We ran PET-OMat-S (machine-learned potential) on SnIn3Cu2Au2 in Pmm2 and found that its wavenumber of the lowest-lying optical phonon at the Brillouin zone centre (negative if imaginary) is 30.65 cm-1.

When Sn3Cu5Ag7Sb in Pmm2 (+1.12% shear deformation between [001] and [010]) is calculated with DFT (PBE), the mean density of states in a window of roughly ±0.4 eV centred on E_F is 0.269 states/eV per atom, the E_strain is 0.084 meV/atom and the shear stress is 0.148 GPa.

When V2Mo in Fd-3m is calculated with DFT (r2SCAN), the V/N is 14.2 Å³/atom.

When Li2VNbO6 in R3 is calculated with HSEsol, the calculated electronic band gap is 3.92 eV.

We ran DFT (PBEsol) on Fe3Pt2Pd3 in P-4m2 and found that its calculated electronic band gap is 0.00 eV.

When Ge7C in C2/m (+2.25% isotropic strain within the (001) plane) is calculated with DFT (PBEsol), the cell length a is 12.83 Å, the cell length b is 7.814 Å, the length of lattice vector c is 9.092 Å, the crystallographic density D_x is 5.278 g cm⁻³, the mean nearest-neighbour distance is 2.197 Å and the min. C–1NN distance is 2.045 Å.

We ran DFT (PBEsol) on Al4PAs3 in Cm and found that its E_form is -0.46 eV per atom.

When Mo3WNb in Fmm2 (-1% isotropic strain within the (001) plane) is calculated with revPBE, the V/N is 16.3 Å³/atom.